DFT results

Ca2Ru2Zn (No. 71) was studied in r2SCAN, where its Ru–Ru nearest-neighbor distance equals 2.36 angstrom, its Ru–Zn nearest-neighbor distance equals 2.59 angstrom and its Ca–Zn nearest-neighbor distance equals 3.05 angstrom.

K2MgSnBr6 (No. 14) was studied in r2SCAN+rVV10, where its Mg–Br nearest-neighbor distance equals 2.67 angstrom, its Sn–Br nearest-neighbor distance equals 2.95 angstrom and its K–Br nearest-neighbor distance equals 3.24 angstrom.

MnPSe4 (No. 12) was studied in r2SCAN+rVV10, where its Mn–Se nearest-neighbor distance equals 2.44 angstrom and its P–Se nearest-neighbor distance equals 2.46 angstrom.

Within r2SCAN, SrSnSi (No. 12) is found to have a Si–Si nearest-neighbor distance of 2.41 angstrom, a Sn–Si nearest-neighbor distance of 2.70 angstrom and a Sr–Si nearest-neighbor distance of 3.19 angstrom.

Within r2SCAN, AgAuSn2 (No. 11) is found to have an Ag–Sn nearest-neighbor distance of 2.79 angstrom and an Au–Sn nearest-neighbor distance of 2.84 angstrom.

Within r2SCAN, La4PtZn3 (No. 123) is found to have a La–Pt nearest-neighbor distance of 3.16 angstrom and a La–Zn nearest-neighbor distance of 3.22 angstrom.

Within r2SCAN, HfTiGe (No. 189) is found to have a Ti–Ge nearest-neighbor distance of 2.55 angstrom and a Hf–Ge nearest-neighbor distance of 2.83 angstrom.

Rh7Ga3 (No. 12) was studied in r2SCAN, where its Rh–Ga nearest-neighbor distance equals 2.49 angstrom.

URuSn (No. 189) was studied in r2SCAN, where its Ru–Sn nearest-neighbor distance equals 2.73 angstrom and its U–Ru nearest-neighbor distance equals 2.98 angstrom.

Tm3U2O10 (No. 12) was studied in r2SCAN+U, where its U–O nearest-neighbor distance equals 2.15 angstrom and its Tm–O nearest-neighbor distance equals 2.29 angstrom.

La4RhPt (No. 15) was studied in r2SCAN, where its La–Rh nearest-neighbor distance equals 2.72 angstrom and its La–Pt nearest-neighbor distance equals 2.87 angstrom.

Y2O2IBr (No. 99) was studied in r2SCAN+rVV10, where its Y–O nearest-neighbor distance equals 2.23 angstrom, its Y–Br nearest-neighbor distance equals 3.19 angstrom and its Y–I nearest-neighbor distance equals 3.34 angstrom.

infinite-layer NdNiO2 was studied in r2SCAN+U, where its Ni–O nearest-neighbor distance equals 1.97 angstrom and its Nd–O nearest-neighbor distance equals 2.56 angstrom.

Within r2SCAN, LaY9In2 (No. 123) is found to have an Y–Y nearest-neighbor distance of 3.43 angstrom, an Y–In nearest-neighbor distance of 3.46 angstrom and a La–Y nearest-neighbor distance of 3.53 angstrom.

CeRh2Si (No. 63) was studied in r2SCAN, where its Rh–Si nearest-neighbor distance equals 2.36 angstrom and its Ce–Rh nearest-neighbor distance equals 2.98 angstrom.

Within r2SCAN, MgNiRh4Ga2 (No. 123) is found to have a Ni–Rh nearest-neighbor distance of 2.56 angstrom, a Rh–Ga nearest-neighbor distance of 2.56 angstrom and a Mg–Rh nearest-neighbor distance of 2.62 angstrom.